Computed values

We ran derived from Eliashberg theory (on r2SCAN's linear response, with PBEsol's spin-orbit correction) on tetragonal ScTe (scandium monotelluride) (#129) (spin-orbit: if heavy) and found that its μ₀H_c(0 K) is 31 mT.